In7GaP8 (space group F-43m, no. 216)
functional: r2SCAN+rVV10
band gap pressure coefficient: 67.9 meV/GPa
calculated hydrostatic deformation potential of the gap (dE_g/dlnV): -4.91 eV
bulk modulus B: 72.4 GPa

Cu2SF (space group R-3m, no. 166)
functional: r2SCAN
volume-normalized absorption cross section of a small nanosphere in water (400–700 nm): 20 μm²/μm³
volume-normalized absorption cross section of a small nanosphere in water (700–1350 nm): 28 μm²/μm³

RbK2Cu3P2 (space group R-3m, no. 166)
functional: r2SCAN
K NQCC (absolute value): 1.25 MHz
highest zero-field quadrupole resonance frequency of the K nuclei: 0.623 MHz
principal EFG component V_zz at the Cu site: -9.99 ×10²¹ V/m²
EFG asymmetry parameter η at the Cu site: 0.07
Cu NQCC (absolute value): 53.2 MHz
highest zero-field quadrupole resonance frequency of the Cu nuclei: 26.6 MHz

Ni2PdSe4 (space group Fd-3m)
functional: r2SCAN
shear modulus of elasticity: 23.9 GPa
Young's modulus of elasticity: 66.3 GPa
ν: 0.39
mass density: 6.85 g cm⁻³
bulk modulus B: 99.3 GPa
universal anisotropy index A^U: 0.15

La2MnIr3 (space group R-3m, no. 166)
functional: r2SCAN
formation energy per atom: -0.71 eV atom⁻¹

K2Co(SeO4)2·2H2O (space group P-1, no. 2)
functional: r2SCAN+U
3p orbital population per K atom (occupied states): 6.0
mean energy of the filled potassium 3p states measured from the valence band edge: -11.31 eV
3d orbital population per Co atom (occupied states): 7.2
mean energy of the filled cobalt 3d states measured from the valence band edge: -2.07 eV
1s orbital population per H atom (occupied states): 0.4
mean energy of the filled hydrogen 1s states measured from the valence band edge: -7.45 eV

MgSO4 (space group Cmcm)
functional: r2SCAN shifted to the HSE06 gap
real part of the refractive index for E ∥ a at 589 nm: 1.60
refractive index at 589 nm for light polarized along b: 1.61
refractive index n_c at 589 nm: 1.62
measured: refractive index 1.56 (orthorhombic, at 589 nm, single value)

Ag4GeSb3Te8 (space group R-3m, no. 166)
functional: r2SCAN+rVV10
reflection dip wavelength λ_dip: 740 nm
reflectivity at the bottom of the spectral dip: 57 %

YCuOS (space group P4/nmm, no. 129)
functional: r2SCAN
formation energy per atom: -2.25 eV atom⁻¹

Ta4GeC2Sb (space group P-6m2, no. 187)
functional: r2SCAN
density of states at the Fermi level with spin-orbit coupling: 0.40 per eV per atom

Ca2MgAu2Ga3 (space group Cm, no. 8)
functional: r2SCAN
DOS(E_F): 0.41 per eV per atom

Sr2CuO2I (space group R-3m, no. 166)
functional: r2SCAN
hole eff. mass (ab plane): 12 m₀

Co2VTe3 (space group P21/m)
functional: r2SCAN+rVV10
3d orbital population per Co atom (occupied states): 7.9
occupied Co 3d band centre relative to E_F: -2.22 eV
3d orbital population per V atom (occupied states): 3.9
occupied V 3d band centre relative to E_F: -2.19 eV
5s orbital population per Te atom (occupied states): 1.8
occupied Te 5s band centre relative to E_F: -11.81 eV

Nb4FeSi3 (space group I4/mcm, no. 140)
functional: r2SCAN
4d orbital population per Nb atom (occupied states): 4.4
occupied Nb 4d band centre relative to E_F: -2.53 eV
3d orbital population per Fe atom (occupied states): 6.7
occupied Fe 3d band centre relative to E_F: -2.82 eV
3p orbital population per Si atom (occupied states): 2.9
occupied Si 3p band centre relative to E_F: -3.78 eV

Na2BrF8 (space group C2/m, no. 12)
functional: r2SCAN
effective electron mass at 2° to the c direction: 29 m₀

Cs3YTh2Te6 (space group C2/m)
functional: r2SCAN+rVV10
principal EFG component V_zz at the Y site: -0.67 ×10²¹ V/m²
EFG asymmetry parameter η at the Y site: 0.06

Au4InGeSb2 (space group Fmmm, no. 69)
functional: r2SCAN
unscreened Drude ħω_p: 8.61 eV
smallest principal value of unscreened ħω_p: 8.20 eV
ħω of the lowest plasmon: 10.08 eV
localized surface plasmon resonance quality factor −ε_1/ε_2 at 633 nm: 0.88
absorptance averaged over the solar spectrum in the opaque limit: 16 %
luminous transmittance of a 10 nm thick film: 14 %

Ag2CrO2 (space group P-3m1, no. 164)
functional: HSE06
calculated bandgap: 0.00 eV

Ba3Np2PuO9 (space group C2/m)
functional: r2SCAN shifted to the HSE06 gap
refractive index extrapolated to infinite wavelength: 2.03
ε_∞: 4.12
n at 589 nm: 2.08
long-wavelength Δn: 0.050
589 nm birefringence: 0.076
Abbe no.: 24

K2Cu2PdBr6 (space group C2/m)
functional: r2SCAN+rVV10 shifted to the HSE06 gap
refractive index extrapolated to infinite wavelength: 2.17
ε_∞: 4.71
n at 589 nm: 3.23
long-wavelength Δn: 0.494
589 nm birefringence: 2.315
E_onset (direct absorption, α = 1/μm): 1.84 eV

CsTlVS3 (space group P-1, no. 2)
functional: r2SCAN+rVV10
valence-band separation E_v1 − E_v2: 1.34 eV

Ni3Mn(PO4)4 (space group Pm, no. 6)
functional: r2SCAN+U
principal EFG component V_zz at the Mn site: -2.67 ×10²¹ V/m²
EFG asymmetry parameter η at the Mn site: 0.78
Mn NQCC (absolute value): 21.3 MHz
highest zero-field quadrupole resonance frequency of the Mn nuclei: 5.84 MHz

C9H9F3N4O4 (space group P-1, no. 2)
functional: r2SCAN+rVV10
electron density-of-states effective mass: 9.3 m₀
CB effective density of states at 300 K: 7.1e+20 per cm³
spacing of the two lowest CBs: 0.01 eV
effective mass of holes: 8.6 m₀
density of states effective mass of holes: 6.6 m₀
effective density of states in the valence band at 300 K: 4.3e+20 per cm³

NaLi2BO3 (space group P21/c, no. 14)
functional: r2SCAN shifted to the HSE06 gap
refractive index extrapolated to infinite wavelength: 1.55
ε_∞: 2.40
n at 589 nm: 1.56
long-wavelength Δn: 0.035
589 nm birefringence: 0.037
Abbe no.: 66